DFT results

Compound  Method  Remark  Terrace hopping barrier, upper terrace [eV]  Energy barrier for hops parallel to the step, at its lower edge [eV]  Activation energy for hopping down over the step edge, starting at the upper edge [eV]  ES barrier for descent by hopping, E_saddle(step) − E_saddle(terrace) [eV]  Step-edge exchange barrier for downward transport, referenced to the adatom at the upper edge [eV]  Schwoebel barrier for exchange at the step edge (descent saddle less terrace saddle) [eV]
stepped Pt(100) surface with a single Au adatom at a close-packed step  RPBE  the same calculation in r2SCAN+rVV10 missed its lab check on barriers  0.492  0.331  0.444  -0.090  1.171  0.638